1. Ti2PtAl3 [Cmmm]: HSE06 (remark: without LO-TO splitting) highest Γ-point phonon frequency 362 cm^-1
2. Sr2CuO4 [I4/mmm], 8 GPa: PET-MAD-S 1.6 (machine-learned potential) (remark: without LO-TO splitting) highest Γ-point phonon frequency 640 cm^-1
3. Al3TiRh4 [P4/mmm], on the lattice of Mg3TiRh4: r²SCAN (remark: without LO-TO splitting) highest Γ-point phonon frequency 334 cm^-1
4. TaV2SiC4 [P3m1], +1% biaxial strain in the (10-10) plane: PBEsol (remark: without LO-TO splitting) highest Γ-point phonon frequency 723 cm^-1
5. MgZr2Rh [P4mm], +1.5% uniaxial strain along [110], other dimensions held: r²SCAN (remark: without LO-TO splitting) highest Γ-point phonon frequency 279 cm^-1
6. MnRh2Al3 [P4/mmm], biaxial ε_∥ = +2%, (110) plane: HSE06 (remark: without LO-TO splitting) highest Γ-point phonon frequency 383 cm^-1
7. PdPt3Ag [C2/c]: r²SCAN (remark: without LO-TO splitting) highest Γ-point phonon frequency 206 cm^-1
8. HfV2PtS8 [C2/m], fixed HfSn2PtS8 cell: PBEsol (remark: without LO-TO splitting) highest Γ-point phonon frequency 319 cm^-1
9. ScHf4Ti [Amm2], biaxial ε_∥ = -1.2%, (100) plane: PBEsol (remark: without LO-TO splitting) highest Γ-point phonon frequency 234 cm^-1
10. Ge5SSe3Te [R3m], at 1.5 GPa: r²SCAN (remark: without LO-TO splitting) highest Γ-point phonon frequency 253 cm^-1
11. ordered RbGaSi0.5Ge0.5 [P-6m2], biaxial ε_∥ = +3%, (0001) plane: HSE06 (remark: without LO-TO splitting) highest Γ-point phonon frequency 316 cm^-1
12. ZrSnS2Te2 [P3m1]: HSE06+D3(BJ) (remark: without LO-TO splitting) highest Γ-point phonon frequency 319 cm^-1
13. YRhIn2 [Cmcm], biaxially strained by +1.6% in the (100) plane, cell otherwise fixed: CHGNet 0.3.0 (machine-learned potential) (remark: without LO-TO splitting) highest Γ-point phonon frequency 120 cm^-1
14. Mg3ZnCd [Imm2], at 1.5 GPa: r²SCAN (remark: without LO-TO splitting) highest Γ-point phonon frequency 292 cm^-1
15. SrCaO2 [P4/mmm]: HSE06 (remark: without LO-TO splitting) highest Γ-point phonon frequency 386 cm^-1
16. In2S2BrI [Cm]: LDA (remark: without LO-TO splitting) highest Γ-point phonon frequency 314 cm^-1
17. SrHgIn2Ge [I4mm]: PET-MAD-S 1.6 (machine-learned potential) (remark: without LO-TO splitting) highest Γ-point phonon frequency 179 cm^-1
18. ordered PbS0.25Se0.5Te0.25 [P2/m], biaxial ε_∥ = +1.6%, (001) plane: PBEsol (remark: without LO-TO splitting) highest Γ-point phonon frequency 161 cm^-1
19. LaZn3Si [I4mm]: HSE06 (remark: without LO-TO splitting) highest Γ-point phonon frequency 310 cm^-1
20. MgZrCo [Cmcm], 9 GPa: PET-OMat-S (machine-learned potential) (remark: without LO-TO splitting) highest Γ-point phonon frequency 319 cm^-1
21. La2Si2O7 [C2/m], fixed La2Ti2O7 cell: r²SCAN+D3(BJ)-ATM (remark: without LO-TO splitting) highest Γ-point phonon frequency 932 cm^-1
22. ZnIn2GeO6 [R3]: r²SCAN (remark: without LO-TO splitting) highest Γ-point phonon frequency 663 cm^-1
23. 4H-Cu: r²SCAN (remark: without LO-TO splitting) highest Γ-point phonon frequency 254 cm^-1
24. GaAlPBi [Pmm2]: PBEsol (remark: without LO-TO splitting) highest Γ-point phonon frequency 382 cm^-1